Y4AuTeSe2 [P2/m, no. 10] by r2SCAN+rVV10 → volume-normalised absorption cross-section of a small spherical particle in water over 400–700 nm 26 μm²/μm³, volume-normalised absorption cross-section of a small spherical particle in water over 700–1350 nm 11 μm²/μm³
YMg2Pd9 [R-3m, no. 166] by DFT-r2SCAN → volume-normalised absorption cross-section of a small spherical particle in water over 400–700 nm 19 μm²/μm³, volume-normalised absorption cross-section of a small spherical particle in water over 700–1350 nm 4.4 μm²/μm³
PaFe3B [Pm-3m] by DFT-r2SCAN → volume-normalised absorption cross-section of a small spherical particle in water over 400–700 nm 7.7 μm²/μm³, volume-normalised absorption cross-section of a small spherical particle in water over 700–1350 nm 3.2 μm²/μm³
ZrAu3Zn [C2/m, no. 12] by DFT-r2SCAN → volume-normalised absorption cross-section of a small spherical particle in water over 400–700 nm 14 μm²/μm³, volume-normalised absorption cross-section of a small spherical particle in water over 700–1350 nm 4.8 μm²/μm³